ωB97M-V/SMD//B3LYP-D4 gives the solution-phase oxidation by HO$_2$⁻ of the Si–Si linkage in Si(OH)$_2$F–SiH$_3$ (a cluster mimicking silicon, with water as solvent) (3 further explicit waters, etchant at 1 mol/L, multistep oxidation) (remark: this method missed its lab check; the change with temperature is unreliable) a maximum Gibbs energy rise from the reactants or any minimum to a later transition state at 80 °C of 37.5 kJ mol⁻¹ and a common logarithm of the transition-state theory (TST) rate per bond per second in 1 molar etchant at 80 °C of 7.3.